Simulation summary

Crystal	Case	Theory	Remark	⁷¹Ga C_Q [MHz]
low-density non-crystalline InGaZnO₄ (mass density 5.24 g/cm³)	Ga atom (bonded to 4 O; 3.16 Å from the defect) at interstitial H (charge -1; as a hydroxyl; nearest metals Ga at 2.4 Å, Zn at 2.8 Å, In at 2.9 Å, Ga at 3.0 Å and Ga at 3.2 Å)	LAK on r2SCAN geometries	such values missed their lab check; a learned potential made the glass; it may ionize in a larger cell; metals trap two of the electrons, and in HSE06 such forms are almost never as stable as charge +1; includes a lasting rearrangement of the glass	15.4